DFT results

compound; space group; system; method; phonon-limited resistivity at 300 K along the most conductive direction (r2SCAN, with any spin-orbit correction) [micro-ohm cm]; r2SCAN electrical resistivity anisotropy ratio (max/min, including any SOC correction); r2SCAN Ziman electron-phonon resistivity at 77 K, SOC-corrected where applicable [micro-ohm cm]; phonon-limited TCR at 300 K (r2SCAN, including any SOC correction) [% per K]; electron mean free time in the Drude model at 300 K [fs]; Drude plasma frequency calculated with r2SCAN [eV]
RuPdAl2 intermetallic; No. 123; spin-orbit: if heavy; r2SCAN; 3.87; 1.13; 0.43; 0.398; 49.2; 4.97